| Crystal | Symmetry | Method | Result |
|---|---|---|---|
| Nb9Mo | #11 | r2SCAN | Drude plasma energy ħΩ_p 5.42 eV; RMS Fermi velocity 4.00 ×10⁵ m/s; interconnect figure of merit ρλ 7.52 ×10⁻¹⁶ Ω m²; ωp,min 5.27 eV; maximum plasma energy ħω_p 5.55 eV; product of bulk resistivity and mean free path (ρ0λ) along the optimal axis 7.23 ×10⁻¹⁶ Ω m² |
| Cu4Au5Ga2 | #12 | r2SCAN | Drude plasma energy ħΩ_p 6.38 eV; RMS Fermi velocity 9.21 ×10⁵ m/s; interconnect figure of merit ρλ 11.6 ×10⁻¹⁶ Ω m²; ωp,min 6.13 eV; maximum plasma energy ħω_p 6.51 eV; product of bulk resistivity and mean free path (ρ0λ) along the optimal axis 10.9 ×10⁻¹⁶ Ω m² |
| Mg2Ru2Sn | #127 | r2SCAN | Drude plasma energy ħΩ_p 3.02 eV; RMS Fermi velocity 3.61 ×10⁵ m/s; interconnect figure of merit ρλ 23.1 ×10⁻¹⁶ Ω m²; ωp,min 2.47 eV; maximum plasma energy ħω_p 3.90 eV; product of bulk resistivity and mean free path (ρ0λ) along the optimal axis 17.2 ×10⁻¹⁶ Ω m² |
| MnFe | C2/m | r2SCAN | Drude plasma energy ħΩ_p 2.23 eV; RMS Fermi velocity 1.94 ×10⁵ m/s; interconnect figure of merit ρλ 22.4 ×10⁻¹⁶ Ω m²; ωp,min 1.69 eV; maximum plasma energy ħω_p 2.79 eV; product of bulk resistivity and mean free path (ρ0λ) along the optimal axis 15.6 ×10⁻¹⁶ Ω m² |
| GdPuMn2As2O2 | #99 | r2SCAN | Drude plasma energy ħΩ_p 0.26 eV; RMS Fermi velocity 0.77 ×10⁵ m/s; interconnect figure of merit ρλ 684 ×10⁻¹⁶ Ω m²; ωp,min 0.09 eV; maximum plasma energy ħω_p 0.31 eV; product of bulk resistivity and mean free path (ρ0λ) along the optimal axis 494 ×10⁻¹⁶ Ω m² |
| Sc3Ag4Ge2 | #189 | r2SCAN | Drude plasma energy ħΩ_p 3.75 eV; RMS Fermi velocity 5.21 ×10⁵ m/s; interconnect figure of merit ρλ 18.8 ×10⁻¹⁶ Ω m²; ωp,min 3.30 eV; maximum plasma energy ħω_p 4.52 eV; product of bulk resistivity and mean free path (ρ0λ) along the optimal axis 11.8 ×10⁻¹⁶ Ω m² |
| V2Rh3Ir3 | Pmmm | r2SCAN | Drude plasma energy ħΩ_p 5.26 eV; RMS Fermi velocity 5.70 ×10⁵ m/s; interconnect figure of merit ρλ 10.8 ×10⁻¹⁶ Ω m²; ωp,min 4.90 eV; maximum plasma energy ħω_p 5.46 eV; product of bulk resistivity and mean free path (ρ0λ) along the optimal axis 10.2 ×10⁻¹⁶ Ω m² |
| SrAg2Zn9 | #166 | r2SCAN | Drude plasma energy ħΩ_p 3.87 eV; RMS Fermi velocity 6.54 ×10⁵ m/s; interconnect figure of merit ρλ 23.7 ×10⁻¹⁶ Ω m²; ωp,min 3.39 eV; maximum plasma energy ħω_p 4.09 eV; product of bulk resistivity and mean free path (ρ0λ) along the optimal axis 21.8 ×10⁻¹⁶ Ω m² |
| Sc3HfIn | #11 | r2SCAN | Drude plasma energy ħΩ_p 1.39 eV; RMS Fermi velocity 1.44 ×10⁵ m/s; interconnect figure of merit ρλ 39.1 ×10⁻¹⁶ Ω m²; ωp,min 1.00 eV; maximum plasma energy ħω_p 1.86 eV; product of bulk resistivity and mean free path (ρ0λ) along the optimal axis 22.3 ×10⁻¹⁶ Ω m² |
| TaNi3 | #59 | r2SCAN | Drude plasma energy ħΩ_p 3.56 eV; RMS Fermi velocity 3.17 ×10⁵ m/s; interconnect figure of merit ρλ 13.8 ×10⁻¹⁶ Ω m²; ωp,min 2.74 eV; maximum plasma energy ħω_p 4.00 eV; product of bulk resistivity and mean free path (ρ0λ) along the optimal axis 10.3 ×10⁻¹⁶ Ω m² |
| TlSn2Br6 | #12 | r²SCAN+rVV10 | Drude plasma energy ħΩ_p 2.74 eV; RMS Fermi velocity 8.65 ×10⁵ m/s; interconnect figure of merit ρλ 56.6 ×10⁻¹⁶ Ω m²; ωp,min 0.13 eV; maximum plasma energy ħω_p 4.73 eV; product of bulk resistivity and mean free path (ρ0λ) along the optimal axis 18.9 ×10⁻¹⁶ Ω m² |
| RhPd2Pt5 | Fmmm | r2SCAN | Drude plasma energy ħΩ_p 6.09 eV; RMS Fermi velocity 4.33 ×10⁵ m/s; interconnect figure of merit ρλ 6.81 ×10⁻¹⁶ Ω m²; ωp,min 5.95 eV; maximum plasma energy ħω_p 6.29 eV; product of bulk resistivity and mean free path (ρ0λ) along the optimal axis 6.53 ×10⁻¹⁶ Ω m² |
| Cs2Y2Bi2S | I4/mmm | r²SCAN+rVV10 | Drude plasma energy ħΩ_p 1.17 eV; RMS Fermi velocity 2.57 ×10⁵ m/s; interconnect figure of merit ρλ 109 ×10⁻¹⁶ Ω m²; ωp,min 0.65 eV; maximum plasma energy ħω_p 1.35 eV; product of bulk resistivity and mean free path (ρ0λ) along the optimal axis 89.6 ×10⁻¹⁶ Ω m² |
| TaPd7 | #139 | r2SCAN | Drude plasma energy ħΩ_p 3.83 eV; RMS Fermi velocity 5.06 ×10⁵ m/s; interconnect figure of merit ρλ 18.2 ×10⁻¹⁶ Ω m²; ωp,min 3.67 eV; maximum plasma energy ħω_p 3.91 eV; product of bulk resistivity and mean free path (ρ0λ) along the optimal axis 17.7 ×10⁻¹⁶ Ω m² |
| BaSrSb | #216 | r²SCAN+rVV10 | Drude plasma energy ħΩ_p 2.76 eV; RMS Fermi velocity 4.92 ×10⁵ m/s; interconnect figure of merit ρλ 32.0 ×10⁻¹⁶ Ω m² |
| MnIr5Al6 | #65 | r2SCAN | Drude plasma energy ħΩ_p 2.99 eV; RMS Fermi velocity 4.82 ×10⁵ m/s; interconnect figure of merit ρλ 29.7 ×10⁻¹⁶ Ω m²; ωp,min 2.42 eV; maximum plasma energy ħω_p 3.72 eV; product of bulk resistivity and mean free path (ρ0λ) along the optimal axis 20.7 ×10⁻¹⁶ Ω m² |
| Sc6Sb3As2Te | C2/m | r2SCAN | Drude plasma energy ħΩ_p 2.95 eV; RMS Fermi velocity 5.79 ×10⁵ m/s; interconnect figure of merit ρλ 33.9 ×10⁻¹⁶ Ω m²; ωp,min 2.54 eV; maximum plasma energy ħω_p 3.25 eV; product of bulk resistivity and mean free path (ρ0λ) along the optimal axis 28.9 ×10⁻¹⁶ Ω m² |
| HfCuSi | #139 | r2SCAN | Drude plasma energy ħΩ_p 4.40 eV; RMS Fermi velocity 6.33 ×10⁵ m/s; interconnect figure of merit ρλ 16.6 ×10⁻¹⁶ Ω m²; ωp,min 4.17 eV; maximum plasma energy ħω_p 4.51 eV; product of bulk resistivity and mean free path (ρ0λ) along the optimal axis 15.7 ×10⁻¹⁶ Ω m² |
| AcIrBeN | P4/nmm | r2SCAN | Drude plasma energy ħΩ_p 4.98 eV; RMS Fermi velocity 7.61 ×10⁵ m/s; interconnect figure of merit ρλ 16.7 ×10⁻¹⁶ Ω m²; ωp,min 1.02 eV; maximum plasma energy ħω_p 6.06 eV; product of bulk resistivity and mean free path (ρ0λ) along the optimal axis 11.4 ×10⁻¹⁶ Ω m² |
| Sr2AuSi3 | Fmmm | r2SCAN | Drude plasma energy ħΩ_p 1.72 eV; RMS Fermi velocity 4.94 ×10⁵ m/s; interconnect figure of merit ρλ 82.4 ×10⁻¹⁶ Ω m²; ωp,min 1.33 eV; maximum plasma energy ħω_p 2.04 eV; product of bulk resistivity and mean free path (ρ0λ) along the optimal axis 60.7 ×10⁻¹⁶ Ω m² |
| Au2GeSb | Pmmn | r2SCAN | Drude plasma energy ħΩ_p 6.85 eV; RMS Fermi velocity 10.1 ×10⁵ m/s; interconnect figure of merit ρλ 11.2 ×10⁻¹⁶ Ω m²; ωp,min 6.83 eV; maximum plasma energy ħω_p 6.87 eV; product of bulk resistivity and mean free path (ρ0λ) along the optimal axis 11.0 ×10⁻¹⁶ Ω m² |
| AgSn4Se8 | #166 | r²SCAN+rVV10 | Drude plasma energy ħΩ_p 2.73 eV; RMS Fermi velocity 6.91 ×10⁵ m/s; interconnect figure of merit ρλ 47.2 ×10⁻¹⁶ Ω m²; ωp,min 2.13 eV; maximum plasma energy ħω_p 2.98 eV; product of bulk resistivity and mean free path (ρ0λ) along the optimal axis 40.1 ×10⁻¹⁶ Ω m² |
| ScPtZn4 | #191 | r2SCAN | Drude plasma energy ħΩ_p 5.02 eV; RMS Fermi velocity 6.04 ×10⁵ m/s; interconnect figure of merit ρλ 13.0 ×10⁻¹⁶ Ω m²; ωp,min 4.95 eV; maximum plasma energy ħω_p 5.15 eV; product of bulk resistivity and mean free path (ρ0λ) along the optimal axis 12.7 ×10⁻¹⁶ Ω m² |
| YNb2Ru5B2 | Cmmm | r2SCAN | Drude plasma energy ħΩ_p 2.76 eV; RMS Fermi velocity 3.36 ×10⁵ m/s; interconnect figure of merit ρλ 23.5 ×10⁻¹⁶ Ω m²; ωp,min 2.42 eV; maximum plasma energy ħω_p 3.30 eV; product of bulk resistivity and mean free path (ρ0λ) along the optimal axis 15.6 ×10⁻¹⁶ Ω m² |
| InGa14Al | #38 | r2SCAN | Drude plasma energy ħΩ_p 9.99 eV; RMS Fermi velocity 14.2 ×10⁵ m/s; interconnect figure of merit ρλ 7.31 ×10⁻¹⁶ Ω m²; ωp,min 9.55 eV; maximum plasma energy ħω_p 10.67 eV; product of bulk resistivity and mean free path (ρ0λ) along the optimal axis 6.52 ×10⁻¹⁶ Ω m² |
| CaAu3Si2 | #12 | r2SCAN | Drude plasma energy ħΩ_p 4.25 eV; RMS Fermi velocity 6.23 ×10⁵ m/s; interconnect figure of merit ρλ 18.3 ×10⁻¹⁶ Ω m²; ωp,min 3.00 eV; maximum plasma energy ħω_p 5.32 eV; product of bulk resistivity and mean free path (ρ0λ) along the optimal axis 12.8 ×10⁻¹⁶ Ω m² |
| Mg4Sb2N | #139 | r2SCAN | Drude plasma energy ħΩ_p 3.07 eV; RMS Fermi velocity 4.10 ×10⁵ m/s; interconnect figure of merit ρλ 23.2 ×10⁻¹⁶ Ω m²; ωp,min 2.73 eV; maximum plasma energy ħω_p 3.22 eV; product of bulk resistivity and mean free path (ρ0λ) along the optimal axis 20.8 ×10⁻¹⁶ Ω m² |
| Nb2FeAu | #123 | r2SCAN | Drude plasma energy ħΩ_p 4.50 eV; RMS Fermi velocity 3.93 ×10⁵ m/s; interconnect figure of merit ρλ 10.1 ×10⁻¹⁶ Ω m²; ωp,min 3.68 eV; maximum plasma energy ħω_p 4.85 eV; product of bulk resistivity and mean free path (ρ0λ) along the optimal axis 8.89 ×10⁻¹⁶ Ω m² |
| Sr2Rh3IrGa4 | P-4m2 | r2SCAN | Drude plasma energy ħΩ_p 3.46 eV; RMS Fermi velocity 4.85 ×10⁵ m/s; interconnect figure of merit ρλ 21.0 ×10⁻¹⁶ Ω m²; ωp,min 2.15 eV; maximum plasma energy ħω_p 3.96 eV; product of bulk resistivity and mean free path (ρ0λ) along the optimal axis 16.3 ×10⁻¹⁶ Ω m² |
| PdCuAuGa | #47 | r2SCAN | Drude plasma energy ħΩ_p 6.84 eV; RMS Fermi velocity 7.88 ×10⁵ m/s; interconnect figure of merit ρλ 8.87 ×10⁻¹⁶ Ω m²; ωp,min 6.43 eV; maximum plasma energy ħω_p 7.47 eV; product of bulk resistivity and mean free path (ρ0λ) along the optimal axis 8.25 ×10⁻¹⁶ Ω m² |
| Mg4Pt2In3 | C2/m | r2SCAN | Drude plasma energy ħΩ_p 4.94 eV; RMS Fermi velocity 8.51 ×10⁵ m/s; interconnect figure of merit ρλ 18.3 ×10⁻¹⁶ Ω m²; ωp,min 3.99 eV; maximum plasma energy ħω_p 5.63 eV; product of bulk resistivity and mean free path (ρ0λ) along the optimal axis 14.8 ×10⁻¹⁶ Ω m² |
| LaRhPdP2 | #129 | r2SCAN | Drude plasma energy ħΩ_p 4.23 eV; RMS Fermi velocity 5.75 ×10⁵ m/s; interconnect figure of merit ρλ 16.2 ×10⁻¹⁶ Ω m²; ωp,min 2.75 eV; maximum plasma energy ħω_p 4.81 eV; product of bulk resistivity and mean free path (ρ0λ) along the optimal axis 12.5 ×10⁻¹⁶ Ω m² |